Calculated properties

Ge3Si2 (space group R-3m) (+4.5% biaxial strain in (0001), no Poisson relaxation) was studied in Tersoff (force field) (remark: without LO-TO splitting), where its highest phonon wavenumber at q = 0 (without LO–TO splitting) equals 428 cm⁻¹. Within r²SCAN, Ag2CuIn (space group P4/mmm) (remark: without LO-TO splitting) is found to have a highest phonon wavenumber at q = 0 (without LO–TO splitting) of 169 cm⁻¹. Mg3Zn2Se2Te3 (space group Imm2) (keeping the Cd3Zn2Se2Te3 lattice) was studied in GGA-PBEsol (remark: without LO-TO splitting), where its highest phonon wavenumber at q = 0 (without LO–TO splitting) equals 302 cm⁻¹. MgCd3Se2Te2 (space group Cmm2) was studied in GGA-PBEsol (remark: without LO-TO splitting), where its highest phonon wavenumber at q = 0 (without LO–TO splitting) equals 271 cm⁻¹.